Calculated properties

Zn substituting for Ga in Sr2RuGa6 in P-3 (1 in 18) was studied in GGA-PBEsol, where its substitution energy equals 0.42 eV.